formula & symmetry & system & method & remark & result \\
\hline
Cu$_{2}$Na$_{2}$O$_{6}$Te & C2/m & neutral missing Na atom (V$_{Na}$), supercell of 33 atoms & PBE & - & net spin magnetic moment per cell 1 μ_B; largest single-site spin moment (m$_{max}$) 0.554 μ_B \\
Lu$_{4}$OS$_{5}$ & C2 & (100) facet, film 9.8 angstroms in thickness & r2SCAN & - & mean NN distance 2.376 Å; slab thickness d between the centres of the outermost atoms 8.157 Å; shortest interatomic distance 2.123 Å \\
Cd-In compound CdIn & P4/nmm & (110) facet, film 6.7 angstroms in thickness & PBE+D3 & - & work function φ 4.07 eV \\
lanthanum scandium oxide LaScO$_{3}$ & R-3c & - & LAK & - & heat of formation -3.90 eV atom⁻¹ \\
VTiCN & R3m & (11-20) surface, 7.3 Å film & vdW-DF2 & - & work function φ 3.75 eV \\
scandium aluminum oxide ScAlO$_{3}$ & C2/m & (001) facet, film 12.8 angstroms in thickness & PBEsol & - & CBM depth below vacuum 2.31 eV \\
Mg-Cu-Al compound MgCuAl$_{2}$ & Cmcm & neutral interstitial H (H$_{i}$), 32-atom cell, μ$_{i}$ = μ$_{i}$(pure element) & PBEsol & - & formation energy E$_{f}$ 0.39 eV \\
W2SSe3 & P3m1 & neutral S-on-Se antisite (site 2 of 3), 24-atom cell & PBE & - & computed largest eigenvalue gap in the neighborhood of the Fermi level 0.929 eV; computed E$_{gap}$ (HOMO-LUMO) 0.929 eV \\
ordered Ge$_{0.5}$Si$_{2.5}$N$_{4}$ & I-4 & neutral missing N atom (V$_{N}$) (next to 3 Si), supercell of 28 atoms & LDA & doubtful & net spin magnetic moment per cell 0.481 μ_B; largest single-site spin moment (m$_{max}$) 0.182 μ_B \\
tetragonal FeTe & P4/nmm & sheet, N = 4 layers & PBEsol & - & average DOS within approximately ±0.2 eV of the Fermi level 0.739 states/eV per atom; spin polarization P close to the Fermi level 9.14 %; largest single-site spin moment (m$_{max}$) 1.957 μ_B \\
ordered Sc$_{0.6}$Al$_{0.2}$Ga$_{0.2}$N & Cmcm & - & r²SCANh & - & computed E$_{g}$ 1.40 eV \\
tantalum tungsten carbide Ta$_{4}$WC$_{5}$ & Immm & - & PBE & - & computed E$_{g}$ 0.00 eV \\
Hf2ZrS2Se4 & Cm & - & TPSS & doubtful & CBM effective mass 0.52 m_0 \\
GaAlNAs & P3m1 & (11-20) surface, 3.5 Å film & MACE-MPA-0 (machine-learned potential) & - & surface energy γ 0.36 J/m² \\
ordered Cd$_{0.5}$Hg$_{0.5}$Te & R3m & (11-20) facet, film 7.1 angstroms in thickness & PBE & - & surface energy γ 0.17 J/m² \\
K4ZnPAs & R3m & - & MACE-MPA-0 (machine-learned potential) & - & single-crystal elastic constant C44 4.99 GPa; Voigt-Reuss-Hill Poisson ratio ν$_{VRH}$ 0.276; longitudinal sound velocity v$_{l}$ (polycrystalline) 3.394 km s⁻¹; polycrystalline shear wave velocity 1.887 km s⁻¹; Θ$_{D}$ (elastic) 189.9 K \\